compound, symmetry, system, functional, remark, result
tin silicide SnSi11, P-4m2, constrained to the GeSi11 lattice, r²SCAN, -, mean distance to the nearest neighbour 2.348 Å; mean distance from the Sn site to its 4 nearest neighbours 2.504 Å
ordered PdNi2Zn0.5Cd2.5, I4/mmm, under 4.5 GPa pressure, HSE, -, calculated band gap 0.00 eV
SrMgNH, R3m, -, GGA-PBEsol, -, calculated smallest direct gap 1.925 eV
ordered Cd0.25Hg0.25Zn0.5Se, Cm, -, Stillinger-Weber (force field), -, lowest optical phonon at the zone centre (negative if imaginary) 60.14 cm⁻¹
TaRhAu2, P4/mmm, -, GGA-PBEsol, without LO-TO splitting, highest zone-center phonon frequency 183 cm-1
ordered Mg0.5Zn0.5ZrBi, Imma, -, LDA (VWN), -, density of states within about 0.4 eV of the Fermi level 0.473 states/eV per atom
ZrMoS3Te, P3m1, -, HSE06+D3(BJ), -, lowest optical phonon at the zone centre (negative if imaginary) 33.33 cm⁻¹
ordered Cd0.2Zn0.8S0.6Te0.4, R3m, +0.75% isotropic strain within the (11-20) plane, HSE, -, calculated band gap 1.19 eV